Calculated properties

When W2MoGe2Si4 (#8) (-1.5% strain applied along the [010] axis) is calculated with PBEsol, the density of states within about 0.2 eV of the Fermi energy is 0.141 states/eV per atom, the energy relative to the unstrained structure is 3.597 meV/atom and the uniaxial stress (tension positive) is -5.522 GPa.